{"compound": "ScWCu2C", "space_group": "P1, no. 1", "method": "r²SCAN", "magnetic moment [Bohr magnetons per atom]": 0.00}
{"compound": "PdCu2Sb2", "space_group": "P21/m, no. 11", "method": "r2SCAN+rVV10", "magnetic moment [Bohr magnetons per atom]": 0.00}